Calculated properties

With HSE06 with spin–orbit coupling, we obtain for In0.8125Ga0.1875As/InAs on InAs(001) an electron barrier from the first layer into the second of -0.0184 eV, a hole barrier from the first layer into the second of 0.0558 eV, a calculated first layer's gap of 0.262 eV and a calculated second layer's gap of 0.300 eV.